Task: estimate the ωB97M-V/SMD//B3LYP-D4 result for the third transition state in the aqueous cleavage of the Si-Si bond of Si(NH2)3-SiH3 (a cluster model of silicon-rich nitride) by F⁻ (3 further explicit waters, etchant at 1 mol/L, associative path; at this point: H transfer).
Answer: intrinsic atomic orbital charge on the central Si 1.85 e and intrinsic atomic orbital charge on the leaving Si 0.06 e

Q: What does ωB97M-V/SMD//B3LYP-D4 give for the third transition state in the aqueous cleavage of the Si-H bond of Si(CH3)3-H (a cluster model of hydrogen-rich SiC or SiCO) by F⁻ (3 further explicit waters, etchant at 1 mol/L, associative path; at this point: H transfer)?
A: The intrinsic atomic orbital charge on the central Si is 1.65 e and the intrinsic atomic orbital charge on the leaving H is -0.48 e.

Q: What does ωB97M-V/SMD//B3LYP-D4 give for the third transition state in the aqueous cleavage of the Si-Ge bond of SiH₂(OH)-GeH₃ (a cluster model of SiGe) by OH⁻ with N(CH₃)₄⁺ (3 further explicit waters, etchant at 1 mol/L, its parts already together, associative path; at this point: H transfer)?
A: The intrinsic atomic orbital charge on the central Si is 1.34 e and the intrinsic atomic orbital charge on the leaving Ge is -0.09 e.

Q: What does ωB97M-V/SMD//B3LYP-D4 give for the second intermediate (Int2) in aqueous F⁻ cleavage of the Si-Ge bond in the Si(GeH₃)(OH)₂-GeH₃ SiGe cluster model (2 further explicit waters, etchant at 1 mol/L, associative path; at this point: with the bond broken and a new group on the center)?
A: The intrinsic atomic orbital charge on the central Si is 1.60 e, the intrinsic atomic orbital charge on the leaving Ge is -0.38 e and the Si-F Wiberg bond order (new bond) is 0.60.